Ta2SnMoS6Se2 (space group Pm), m/n superlattice, m = 1, n = 1 / TM / DOS within ~0.4 eV of E_F: 0.408 states/eV per atom
SrPt2GeSi (space group P4/nmm) / PBEsol / cell volume per atom: 18.7 Å³/atom
PtNiGe (space group P4/nmm) / PBEsol / ΔE_f: -0.42 eV/atom
LaYAl2O6 (space group P4/mmm), 1 + 1 superlattice / SevenNet-l3i5 (machine-learned potential) / ΔE_f: -3.25 eV/atom
Fe2CoNi2Ir7 (space group Cmmm), m/n superlattice, m = 1, n = 1 / MACE-MPA-0 (machine-learned potential) / ΔE_f: -0.02 eV/atom
Re2AlGaSi2 (space group P21/m), 2 + 2 superlattice / HSE06 / calculated band gap E_g: 0.95 eV
HfNbCr4 (space group F-43m) / PBEsol / cell volume per atom: 13.9 Å³/atom
Sc3TiPt2 (space group P4/mmm) / r²SCAN / DOS within ~0.4 eV of E_F: 0.874 states/eV per atom
chalcopyrite copper gallium telluride / PBEsol / cell volume per atom: 26.8 Å³/atom
CrIrNi (space group P2_1/m) / r²SCAN / a: 4.456 Å / unit cell dimension b: 4.170 Å / lattice constant c: 4.470 Å / theoretical density: 13.96 g/cc / mean nearest-neighbour (NN) spacing: 2.501 Å / β angle of the conventional unit cell: 119.8 deg
Ti2AgAu (space group P2/m), m/n superlattice, m = 4, n = 4 / PBEsol / DOS within ~0.4 eV of E_F: 1.143 states/eV per atom / spin polarization near the Fermi level: 3.81 % / highest spin magnetic moment among all atomic sites: 0.440 Bohr magnetons
La2C2N4BrCl (space group Pm), 1 + 1 superlattice / SevenNet-0 (machine-learned potential) / θ_D from elastic constants: 309.8 K
Zr3GaC (space group Cmcm) / SevenNet-0 (machine-learned potential) / ΔE_f: -0.68 eV/atom
MoAs2 (molybdenum diarsenide) (space group Cmc2_1) / HSE06 / calculated band gap E_g: 0.00 eV [experiment: MoAs2 (C2/m): band gap 0 eV (a metal, no gap)]
GaTeSiAs, sheet, two layers, turned 180°, Te over As / HSE12 / calculated band gap E_g: 1.67 eV
BaCaZrPbO6 (space group Cm), m/n superlattice, m = 1, n = 1 / HSE06 / average distance from Ba to its 12 nearest neighbors: 2.961 Å / average distance from Ca to its 12 nearest neighbors: 2.943 Å
Ti6MoFe (space group Pm-3) / MACE-MPA-0 (machine-learned potential) / cell volume per atom: 15.4 Å³/atom
ZnSnO3, sheet, two layers, turned 180°, O over a deeper O / HSE06+D3(BJ) (remark: doubtful) / ionization energy: 6.23 eV
TiCrAu10 (space group Pmma), m/n superlattice, m = 2, n = 2 / PBEsol / total magnetic moment per atom: 0.36 Bohr magnetons per atom
ordered Ba0.5Sr0.5Pb2 (space group P2/m), m/n superlattice, m = 1, n = 1 / PBEsol / cell volume per atom: 35.1 Å³/atom
Zn2SiGeP4 (space group Pc), m/n superlattice, m = 2, n = 2 / MACE-MPA-0 (machine-learned potential) / Voigt–Reuss–Hill shear modulus: 30.02 GPa / isotropic Young's modulus in the Voigt–Reuss–Hill (VRH) scheme: 79.83 GPa / VRH Poisson's ratio: 0.330 / longitudinal sound velocity v_l (polycrystalline): 5.672 km s⁻¹ / polycrystalline shear wave velocity: 2.860 km s⁻¹ / θ_D from elastic constants: 351.1 K
ordered GeAs0.5P0.5 (space group Amm2), m/n superlattice, m = 3, n = 3 / PET-OMat-S (machine-learned potential) / ΔE_f: 0.07 eV/atom
Ba2H2O2BrCl (space group P3m1), m/n superlattice, m = 1, n = 1 / PBEsol / θ_D from elastic constants: 186.2 K
ScZrP2 (space group R-3m) / PET-OMat-S (machine-learned potential) / bulk modulus B: 114 GPa
Mg2Co2Ga3 (space group C2/m) / r²SCAN / average distance from Co to its 10 nearest neighbors: 2.578 Å
Ti2Pt2CuPdAu2 (space group P-4m2), m/n superlattice, m = 2, n = 2 / PBEsol / DOS within ~0.4 eV of E_F: 0.609 states/eV per atom
Sr2MgZnP2F2 (space group P-4m2), m/n superlattice, m = 1, n = 1 / mBEEF / cell volume per atom: 19.3 Å³/atom
CsScCdS3 (space group Cmcm) / AM05 (remark: doubtful: it includes the strain energy of another functional's geometry) / ΔE_f: -1.47 eV/atom
Fe2B (diiron boride) (space group I4/mcm) / r²SCAN / calculated band gap E_g: 0.00 eV [experiment: band gap 0 eV (a metal, no gap)]
Ba2Sr2Hg3Ga (space group Pmm2), m/n superlattice, m = 1, n = 1 / HSE06 / DOS within ~0.4 eV of E_F: 0.718 states/eV per atom
YScN2 (space group P4/mmm), m/n superlattice, m = 1, n = 1 / vdW-DF-cx / cell volume per atom: 13.0 Å³/atom
AgCu2 (space group Cmcm) / PBEsol / ΔE_f: 0.08 eV/atom